- C8H13NO3S in P21: r2SCAN+rVV10 shifted to the HSE06 gap refractive index at 589 nm (along b) 1.63, refractive index at 589 nm (at 42° from c) 1.63, refractive index at 589 nm (at 38° from a) 1.64